formula & functional & remark & activation enthalpy at 298 K relative to the separated reactants on the singlet surface [kJ/mol] \\
\hline
gas-phase protolysis Si(CH3)3(N(CH3)2) + HI → SiI(CH3)2(N(CH3)2) + CH4 & PBE0-D3(BJ)//ωB97X-D3(BJ) & the same calculation in ωB97M-V missed its lab check on activation energies & 88.9 \\